When Pb incorporated on the Sn sublattice in cubic VCo2Sn [Fm-3m] (substituted fraction x = 1/8) is calculated with PBE, the substitution energy is 1.42 eV.

When Y incorporated on the Zr sublattice in orthorhombic HZO (HfZrO4) [Cmmm] (substituted fraction x = 1/4) is calculated with PET-OMat-S (machine-learned potential), the substitution energy is 2.26 eV.

When Br incorporated on the Se sublattice (site 2 of 4) in orthorhombic WHf3Se8 [Pmm2] (substituted fraction x = 1/16) is calculated with PBE+D3(BJ), the substitution energy is -0.66 eV.

When Si substituting for Al (site 2 of 3) in Be2Al3GaO8 [Pm] (1 in 9) is calculated with r2SCAN+D3(BJ)-ATM (remark: doubtful: it includes the strain energy of another functional's geometry), the substitution energy is 3.09 eV.

We ran MACE-MPA-0 (machine-learned potential) on As substituting for Si (next to 1 Co, 3 Si and 3 V) in VCo2Si6 [P-3m1] (1 in 24) and found that its substitution energy is -0.04 eV.

When Ti incorporated on the Zr sublattice in anatase-type zirconia (substituted fraction x = 1/10) is calculated with vdW-DF-C09 (remark: doubtful: it includes the strain energy of another functional's geometry), the substitution energy is 1.15 eV.

We ran PBEsol on Sn incorporated on the Si sublattice in trigonal barium aluminosilicate (BaAl2Si2O8) [P-3] (substituted fraction x = 1/6) and found that its substitution energy is 5.30 eV.

When Se incorporated on the S sublattice (next to 2 Sn and 1 Zr) in monoclinic ZrSnS4 [P2/m] (substituted fraction x = 1/16) is calculated with PET-OMAD-S+D3(BJ) (machine-learned potential), the substitution energy is 0.42 eV.